Relaxed structures from a DFT study of SiCl2F2 adsorbed on Si/Ti-terminated Ti5Si3(0001)

They can include metastable forms and reference structures, such as a clean host or a free molecule. Learned potentials proposed many of the starting structures, and made any amorphous part.

A slab (Cl2F2Si37Ti54, net moment 0.9 μB), relaxed in rev-vdW-DF2 with the first 48 atoms held:
95
Lattice="12.894 0 0 -6.447 11.1665 0 0 0 25" pbc="T T F"
Si 6.447 0.807 6
Si 2.525 1.458 6
Si 10.369 1.458 6
Ti 0 1.858 6
Ti 4.838 2.793 6
Ti 8.056 2.793 6
Si 0 4.529 6
Si 3.922 5.18 6
Si 8.972 5.18 6
Ti 6.447 5.58 6
Ti -1.609 6.515 6
Ti 1.609 6.515 6
Si 6.447 8.251 6
Si -2.525 8.902 6
Si 2.525 8.902 6
Ti 0 9.303 6
Ti -4.838 10.237 6
Ti 4.838 10.237 6
Ti 4.298 0 7.276
Ti 8.596 0 7.276
Ti -2.149 3.722 7.276
Ti 2.149 3.722 7.276
Ti -4.298 7.444 7.276
Ti 4.298 7.444 7.276
Ti 1.609 0.929 8.552
Ti 11.285 0.929 8.552
Ti 6.447 1.864 8.552
Si 3.922 2.264 8.552
Si 8.972 2.264 8.552
Si 0 2.915 8.552
Ti 4.838 4.651 8.552
Ti 8.056 4.651 8.552
Ti 0 5.586 8.552
Si -2.525 5.987 8.552
Si 2.525 5.987 8.552
Si 6.447 6.637 8.552
Ti -1.609 8.373 8.552
Ti 1.609 8.373 8.552
Ti 6.447 9.308 8.552
Si -3.922 9.709 8.552
Si 3.922 9.709 8.552
Si 0 10.36 8.552
Ti 4.298 0 9.829
Ti 8.596 0 9.829
Ti -2.149 3.722 9.829
Ti 2.149 3.722 9.829
Ti -4.298 7.444 9.829
Ti 4.298 7.444 9.829
Ti 4.874 2.811 11.021
Ti 6.448 5.541 11.036
Ti -1.563 6.539 11.043
Si 6.447 0.769 11.128
Si 2.575 1.488 11.129
Si 10.339 1.477 11.111
Ti 0.008 1.827 11.085
Ti 8.034 2.809 11.072
Si 0.001 4.503 11.075
Si 3.896 5.196 11.148
Ti 1.582 6.535 11.076
Si 6.446 8.195 11.126
Si -2.538 8.914 11.063
Si 2.555 8.919 11.084
Ti 0.008 9.263 11.062
Ti -4.861 10.253 11.098
Ti 4.871 10.251 11.082
Si 9.007 5.202 11.181
Ti -2.104 3.725 12.534
Ti 2.108 3.757 12.529
Ti -4.251 7.499 12.515
Ti 4.262 7.456 12.535
Ti -2.156 11.108 12.521
Ti 2.156 11.147 12.537
Ti 1.62 0.933 13.493
Ti 11.298 0.925 13.477
Si 3.906 2.262 13.483
Ti 0.005 5.565 13.467
Si 6.45 6.648 13.513
Ti -1.611 8.38 13.453
Ti 1.635 8.391 13.473
Ti 6.451 9.298 13.492
Ti 6.455 1.882 13.552
Si 8.993 2.261 13.615
Ti 4.849 4.65 13.636
Si -2.463 6.019 13.59
Si 0.006 10.317 13.633
Si 0.007 2.87 13.711
Ti 8.066 4.655 13.717
Si 2.489 6.012 13.671
Si -3.96 9.735 13.737
Si 3.962 9.732 13.693
F 6.1 1.812 15.601
Si 6.698 3.454 15.704
Cl 8.351 5.355 15.958
Cl 4.848 4.521 16.198
F 7.255 3.143 17.181

A slab (Cl2F2Si37Ti54, net moment 2.4 μB), relaxed in rev-vdW-DF2 with the first 48 atoms held:
95
Lattice="12.894 0 0 -6.447 11.1665 0 0 0 25" pbc="T T F"
Si 6.447 0.807 6
Si 2.525 1.458 6
Si 10.369 1.458 6
Ti 0 1.858 6
Ti 4.838 2.793 6
Ti 8.056 2.793 6
Si 0 4.529 6
Si 3.922 5.18 6
Si 8.972 5.18 6
Ti 6.447 5.58 6
Ti -1.609 6.515 6
Ti 1.609 6.515 6
Si 6.447 8.251 6
Si -2.525 8.902 6
Si 2.525 8.902 6
Ti 0 9.303 6
Ti -4.838 10.237 6
Ti 4.838 10.237 6
Ti 4.298 0 7.276
Ti 8.596 0 7.276
Ti -2.149 3.722 7.276
Ti 2.149 3.722 7.276
Ti -4.298 7.444 7.276
Ti 4.298 7.444 7.276
Ti 1.609 0.929 8.552
Ti 11.285 0.929 8.552
Ti 6.447 1.864 8.552
Si 3.922 2.264 8.552
Si 8.972 2.264 8.552
Si 0 2.915 8.552
Ti 4.838 4.651 8.552
Ti 8.056 4.651 8.552
Ti 0 5.586 8.552
Si -2.525 5.987 8.552
Si 2.525 5.987 8.552
Si 6.447 6.637 8.552
Ti -1.609 8.373 8.552
Ti 1.609 8.373 8.552
Ti 6.447 9.308 8.552
Si -3.922 9.709 8.552
Si 3.922 9.709 8.552
Si 0 10.36 8.552
Ti 4.298 0 9.829
Ti 8.596 0 9.829
Ti -2.149 3.722 9.829
Ti 2.149 3.722 9.829
Ti -4.298 7.444 9.829
Ti 4.298 7.444 9.829
Ti -1.572 6.534 11.027
Ti 0.002 9.26 11.027
Si 6.446 0.748 11.129
Si 2.549 1.472 11.08
Si 10.351 1.468 11.068
Ti 0.002 1.817 11.066
Ti 4.868 2.803 11.083
Ti 8.03 2.808 11.095
Si -0.001 4.49 11.136
Si 3.893 5.197 11.113
Si 9.022 5.21 11.129
Ti 6.454 5.549 11.083
Ti 1.588 6.527 11.057
Si 6.447 8.223 11.08
Si 2.558 8.922 11.136
Ti -4.867 10.254 11.081
Ti 4.874 10.256 11.066
Si -2.55 8.917 11.156
Ti 4.249 0.016 12.534
Ti 8.644 0.036 12.522
Ti 2.155 3.69 12.536
Ti 10.738 3.663 12.522
Ti 4.329 7.455 12.536
Ti 8.558 7.478 12.534
Ti 1.633 0.945 13.475
Ti 11.274 0.935 13.461
Ti 6.449 1.856 13.493
Ti 4.853 4.643 13.475
Ti 8.064 4.653 13.493
Si -2.545 5.978 13.495
Ti 6.445 9.28 13.475
Si -0.003 10.381 13.495
Si 0.002 2.87 13.639
Ti 0.009 5.631 13.571
Si 2.55 5.972 13.602
Ti 1.575 8.343 13.571
Si 3.963 9.729 13.639
Si 3.962 2.287 13.702
Si 8.932 2.287 13.725
Si 6.447 6.592 13.702
Ti -1.587 8.361 13.655
Si -3.96 9.73 13.682
F -0.302 5.553 15.602
F 1.487 8.652 15.602
Si 0.455 7.182 15.656
Cl -1.385 8.244 16.208
Cl 1.367 6.655 17.449

A slab (Cl2F2Si37Ti54, net moment 2.4 μB), relaxed in rev-vdW-DF2 with the first 48 atoms held:
95
Lattice="12.894 0 0 -6.447 11.1665 0 0 0 25" pbc="T T F"
Si 6.447 0.807 6
Si 2.525 1.458 6
Si 10.369 1.458 6
Ti 0 1.858 6
Ti 4.838 2.793 6
Ti 8.056 2.793 6
Si 0 4.529 6
Si 3.922 5.18 6
Si 8.972 5.18 6
Ti 6.447 5.58 6
Ti -1.609 6.515 6
Ti 1.609 6.515 6
Si 6.447 8.251 6
Si -2.525 8.902 6
Si 2.525 8.902 6
Ti 0 9.303 6
Ti -4.838 10.237 6
Ti 4.838 10.237 6
Ti 4.298 0 7.276
Ti 8.596 0 7.276
Ti -2.149 3.722 7.276
Ti 2.149 3.722 7.276
Ti -4.298 7.444 7.276
Ti 4.298 7.444 7.276
Ti 1.609 0.929 8.552
Ti 11.285 0.929 8.552
Ti 6.447 1.864 8.552
Si 3.922 2.264 8.552
Si 8.972 2.264 8.552
Si 0 2.915 8.552
Ti 4.838 4.651 8.552
Ti 8.056 4.651 8.552
Ti 0 5.586 8.552
Si -2.525 5.987 8.552
Si 2.525 5.987 8.552
Si 6.447 6.637 8.552
Ti -1.609 8.373 8.552
Ti 1.609 8.373 8.552
Ti 6.447 9.308 8.552
Si -3.922 9.709 8.552
Si 3.922 9.709 8.552
Si 0 10.36 8.552
Ti 4.298 0 9.829
Ti 8.596 0 9.829
Ti -2.149 3.722 9.829
Ti 2.149 3.722 9.829
Ti -4.298 7.444 9.829
Ti 4.298 7.444 9.829
Ti 0.003 1.807 11.044
Ti -1.574 6.535 11.037
Ti 0.002 9.262 11.022
Si 6.446 0.748 11.129
Si 2.547 1.469 11.075
Si 10.353 1.463 11.062
Ti 4.869 2.802 11.085
Ti 8.031 2.805 11.097
Si 3.89 5.196 11.111
Si 9.019 5.209 11.125
Ti 6.452 5.545 11.082
Ti 1.585 6.527 11.072
Si 6.447 8.217 11.083
Si -2.551 8.917 11.147
Si 2.557 8.921 11.128
Ti -4.869 10.251 11.076
Ti 4.876 10.25 11.062
Si -0.002 4.487 11.181
Ti 4.247 0.018 12.529
Ti 8.643 0.035 12.521
Ti 2.168 3.682 12.534
Ti 10.721 3.655 12.515
Ti 4.318 7.448 12.536
Ti 8.569 7.47 12.535
Ti 1.631 0.936 13.467
Ti 11.276 0.928 13.453
Ti 6.449 1.853 13.492
Ti 4.846 4.642 13.478
Ti 8.068 4.653 13.492
Si -2.531 5.979 13.514
Ti 6.444 9.275 13.473
Si -0.006 10.376 13.482
Si 0.002 2.845 13.591
Si 2.538 5.97 13.615
Ti -1.605 8.367 13.637
Ti 1.597 8.358 13.553
Si 3.962 9.725 13.634
Si 3.965 2.281 13.711
Si 8.93 2.284 13.736
Ti 0.001 5.574 13.72
Si 6.447 6.591 13.692
Si -3.963 9.728 13.673
F 1.48 8.703 15.604
Si 0.345 7.372 15.703
Cl -0.481 4.986 15.957
Cl -1.501 8.448 16.197
F 0.885 7.041 17.182
